First-principles data

r²SCAN+rVV10 shifted to the HSE06 gap run on monoclinic RbIBr4 (space group C2/c) finished: refractive index at 589 nm at 12° to the c axis = 2.28, b-axis refractive index at 589 nm = 2.47, n(589 nm) at 20° from the a axis = 2.86
r2SCAN run on rhombohedral Hf3C2 (space group R-3m) finished: interband part of Im ε(ω) at a photon energy of 0.5 eV = 20, interband part of Im ε(ω) at a photon energy of 0.75 eV = 31, interband part of Im ε(ω) at a photon energy of 1 eV = 28, interband part of Im ε(ω) at a photon energy of 1.25 eV = 15, interband part of Im ε(ω) at a photon energy of 1.5 eV = 12, interband part of Im ε(ω) at a photon energy of 2 eV = 15
HSE06 run on orthorhombic BiRb4F (space group Cmcm) finished: computed smallest direct gap = 0.70 eV, bandgap calculated with spin–orbit coupling (SOC) = 0.32 eV, computed minimum direct band gap with spin-orbit coupling = 0.32 eV
r2SCAN run on orthorhombic InBeF3 (space group Pnma) finished: energy separation ΔE to the next valence band = 0.06 eV
r2SCAN run on monoclinic Ru2NbP12 (space group C2/c), 99Ru Mössbauer spectrum finished: Ru isomer shift relative to Ru metal = -0.27 mm/s, eQV_zz(Ru) = 0.48 mm/s, main component Vzz of the EFG tensor at Ru = 6.18 ×10²¹ V/m², EFG asymmetry (Ru) = 0.68
r2SCAN run on tetragonal PdTiZr (space group I4mm) finished: average Bader volume per Zr atom = 18.8 Å^3, average Bader volume per Ti atom = 12.8 Å^3, average Bader volume per Pd atom = 22.4 Å^3
r2SCAN run on tetragonal Ga5YLa4 (space group P4/mmm) finished: Fermi-level DOS projected onto La 5d orbitals (per eV per La atom) = 0.54, Fermi-level DOS projected onto La 4f orbitals (per eV per La atom) = 0.074, Fermi-level DOS projected onto Y 4d orbitals (per eV per Y atom) = 0.40, Fermi-level DOS projected onto Ga 4s orbitals (per eV per Ga atom) = 0.039, Fermi-level DOS projected onto Ga 4p orbitals (per eV per Ga atom) = 0.26
r2SCAN run on tetragonal Pd15Fe4V (space group P4/mmm) finished: maximum ρλ over the transport axes = 39.9 ×10⁻¹⁶ Ω m², spin polarisation of the current = 24 %
r²SCAN+rVV10 run on K5CuPoO2 (space group P4/mmm) finished: mean atomic volume = 29 Å³ per atom
r²SCAN+U+rVV10 run on monoclinic Co2NaRbCl6 (space group C2/c) finished: mean atomic volume = 25 Å³ per atom
r2SCAN run on Mn2Pd2Au3 (space group C2/m) (remark: metallic, and in good metals electrons carry most of the heat) finished: Pugh ratio (K/G) = 3.09, longitudinal wave velocity = 3.91 km/s, transverse speed of sound = 1.86 km/s, Debye sound velocity vD = 2.09 km/s, Debye temperature TD = 247 K, minimum phonon thermal conductivity = 0.67 W/(m K)
r²SCAN+rVV10 run on C9H12N2O3 (space group P-1) finished: second-order elastic constant C44 = 9.8 GPa, second-order elastic constant C55 = 7.9 GPa, second-order elastic constant C66 = 5.3 GPa, second-order elastic constant C14 = 1.0 GPa, second-order elastic constant C15 = 2.2 GPa, second-order elastic constant C16 = 0.5 GPa
r²SCAN shifted to the HSE06 gap run on orthorhombic Al4La2O9 (space group Pbam) finished: direct optical absorption onset E_onset at 1 μm⁻¹ = 5.38 eV, computed onset energy in excess of the band gap Eg = 0.09 eV, direct optical absorption onset E_onset at 10 μm⁻¹ = 5.89 eV, α at 589 nm (direct transitions only) = 0.00 per μm, ideal solar cell efficiency for a 0.5 μm thick absorber with direct absorption only = 0.0 %
r2SCAN run on monoclinic CuPtSr2 (space group P2_1/m) finished: mean Bader charge on strontium atoms = 1.30 e, mean Bader charge on platinum atoms = -1.78 e, mean Bader charge on copper atoms = -0.81 e
r2SCAN run on orthorhombic Mo5Sc (space group Cmmm) finished: mean Bader charge on scandium atoms = 1.37 e, mean Bader charge on molybdenum atoms = -0.27 e
r2SCAN run on cubic uranium dodecaboride (space group Fm-3m) finished: average Bader volume per U atom = 16.0 Å^3, average Bader volume per B atom = 7.3 Å^3